SrPd<sub>2</sub>As<sub>2</sub> in P4/mmm
functional: PBE
enthalpy of formation: -0.7 eV per atom